Computed values

Calculations on rhombohedral NaZn2BO3F2 (R32) (at 5 gigapascals) with DFT (PBEsol) yield a volume of 11.3 Å³ per atom.